DFT results

Compound  System  Theory  Remark  Rice–Wang ΔW per antisite atom segregated to the TiSi2 fracture surface (negative if embrittling) [eV]  ΔW_sep per area (antisite on the TiSi2 fracture surface) [J/m2]
Ti substituting for Si at the coincidence interface of C54 TiSi2(001) with N-terminated TiN(111)  one antisite atom per 1.38 nm², matched at 7:19 surface cells, rotated by 4.2°, TiN strained by -3.1% and -3.6%, with a the shortest axis and c the longest  r2SCAN  this method missed its lab check; an idealized interface, with no sites tried inside the TiN; the fracture surfaces are metastable; the host has moments that may be an artifact; the conductor would break within itself first  1.79  0.21